Calculated properties

compound; symmetry; method; remark; mean atomic volume [A^3/atom]
CsRbTe3; Cmc2_1, orthorhombic; vdW-DF-cx; -; 41.9
Ta2Mo5; I4/mmm, tetragonal; PBEsol; -; 15.9
BaCa4Te5; C2/m; PBEsol; -; 33.3
MgLaNO; Pca2_1, orthorhombic; SevenNet-l3i5 (machine-learned potential); -; 16.0
Zr4Ti2Ge3; Amm2, orthorhombic; SevenNet-l3i5 (machine-learned potential); -; 19.3
AuCd2GaO4; Aem2, orthorhombic; PBEsol; -; 14.9
KGaTe2; I-42d, tetragonal; M06-SX; -; 35.6
Zr2FePtSbAs; Cc, monoclinic; r2SCAN; -; 19.2
PtAg2; P2/m, monoclinic; PET-MAD-S 1.6 (machine-learned potential); -; 16.6
Ta3Ti3In2; I4mm, tetragonal; HSE06; -; 18.4
InAlS2Se; Cmc2_1, orthorhombic; r2SCAN+D3(BJ); -; 23.3
MgTl2SiSe4; I-42m, tetragonal; PBEsol; -; 25.6
TaMoWAl; I4/mmm, tetragonal; HSEsol; -; 15.9
Te2O3F2; P-1, triclinic; SevenNet-0+D3(BJ) (machine-learned potential); -; 13.5
ScAuGa; P63/mmc; PET-OMat-S (machine-learned potential); -; 18.5
AgCuAl2S4; I-42m; PBEsol; -; 19.3
LaCoPbGeSi; Imm2, orthorhombic; PBEsol; -; 20.0
Ir8Cu; I4/mmm, tetragonal; PET-MAD-S 1.6 (machine-learned potential); -; 14.0
Ge6AsNO8F6; R3, rhombohedral; r2SCAN+rVV10; -; 14.9
V2W; C2/m, monoclinic; PBEsol; -; 13.9
TlTaSe3; Pnma, orthorhombic; PET-MAD-S 1.6 (machine-learned potential); -; 26.2
FeTi2Si2; C2/m, monoclinic; PBEsol; -; 13.7
MgHgZn2SeS3; Cm; HSE06; -; 22.9
IrRh3; Pm-3m, cubic; r2SCAN; -; 13.8
YbCuBi; P6_3mc, hexagonal; MACE-MPA-0 (machine-learned potential); -; 23.6
Ba2ScTiO6; Fm-3m, cubic; vdW-DF-cx; doubtful; 13.5
NbRuP; Pnma; PET-OMat-S (machine-learned potential); -; 14.3
Co2Ni3Si10; Immm; PBEsol; -; 12.7
Sr6AlGaO2; Fm-3m, cubic; MACE-MPA-0 (machine-learned potential); -; 27.4
Na5PO4Te; P4/nmm, tetragonal; PBEsol; -; 18.9
Mg3HgTe2Se2; Cmm2; HSE06; -; 30.4
TaNbV2Ni12; Fmm2, orthorhombic; MACE-MPA-0 (machine-learned potential); -; 11.9